Calculated properties

cubic boron arsenide (F-43m, No. 216), antimony dopant on an arsenic site (Sb_As), electrically neutral, 1x10^20 defects/cc | r2SCAN + T-matrix and Boltzmann transport (remark: this method missed its lab check) | κL reduction at 300 K: 85 % | increase in inverse thermal conductivity at 300 K: 3.8 m K/kW
a 6-atom Zn cluster on bare monoclinic HfO2(-111), lowest form found, unreacted with the surface | r2SCAN+rVV10 (remark: this method missed its lab check) | energy gain per atom on clustering of isolated adatoms (positive if clustering is favorable): 0.34 eV | single-atom removal energy, referenced to an isolated adatom on the surface: 0.60 eV | formation energy per atom relative to the bulk metal: 0.81 eV | energy released per atom on forming the adsorbed cluster from free gas-phase atoms (positive if exothermic): 0.88 eV | ΔE of fission into supported clusters of size 4 and 2: 0.93 eV | ΔE of fission into supported clusters of size 3 and 3: 0.59 eV
gas-phase reaction Ru(C6H6)(dmbd) → Ru(dmbd) + C6H6, dmbd: 2,3-dimethylbutadiene | CCSD(T)//PBE0-D3(BJ) (remark: not checked against measurements) | BDE_298: 329.7 kJ mol⁻¹
Ti-substituted Pbca ZrO2 (antipolar orthorhombic), Ti/(all cations) = 6.25%, epitaxial constraint: polar phase (111), biaxial strain -1%, orientation of lowest energy for this phase, 1 SQS, Zr30Ti2O64 | r2SCAN (remark: not checked against measurements) | minimum pseudocubic lattice parameter: 5.013 Å | intermediate edge length of the pseudocubic cell: 5.068 Å | max(apc, bpc, cpc): 5.245 Å
SiH4 adsorbed on hydroxylated MgO(111), with 13.1 bridging OH per nm², coverage 1.09 per nm², intact | ωB97M-V//r2SCAN+rVV10 (remark: not checked against measurements) | ΔE_ads (negative means binding): -0.20 eV
[1-210]-tilt (30-32) symmetric grain boundary in hexagonal close-packed titanium | RPBE (remark: not checked against measurements; may depend on the cell's size) | work of separation of the interface: 3.17 J/m2
scandium trialuminide (Al3Sc) (Pm-3m, No. 221), silver dopant on an aluminum site (Ag_Al) | RPBE + defect scattering theory (remark: not checked against measurements) | residual resistivity increase per at.% of defects, dilute limit: 5.46 μΩ cm per at.%
interstitial O in amorphous InGaZnO4 (cooled at 270 K/ps), at a site where it rests at charge 0 as a peroxide ion, with O bonded to Zn at 1.91 Å, Zn at 1.98 Å, and O bonded to Ga at 1.91 Å, Zn at 2.16 Å, Fermi level at the conduction band minimum, against ½O2 | HSE06 (remark: a learned potential made the glass; not checked against measurements, and a related check on crystals missed; a single hole may be bound too weakly; one site in one model) | energy required to form the defect in charge state -1: -0.02 eV